{"compound": "Y3In2N5", "space_group": "Immm", "method": "LDA", "electron effective mass [electron masses]": 0.13}
{"compound": "La2NiCdO6", "space_group": "R-3", "system": "on the lattice of La2NiZnO6", "method": "HSE", "calculated smallest direct gap [eV]": 3.029}
{"compound": "TaVS2Se2", "space_group": "R3m, rhombohedral", "method": "rev-vdW-DF2", "calculated band gap [eV]": 0.00}
{"compound": "BaNi2Ga", "space_group": "P63/mmc", "method": "TM", "density of states within about 0.2 eV of the Fermi level [states/eV per atom]": 0.604}